First-principles data

formula, case, method, "distance from the Zn atom to its nearest neighbour, S (charge +2) [Å]", "distance from the Zn atom to its nearest neighbour, S (charge 0) [Å]"
stibnite Sb2S3, zinc in an interstitial position, HSE, 2.31, 2.30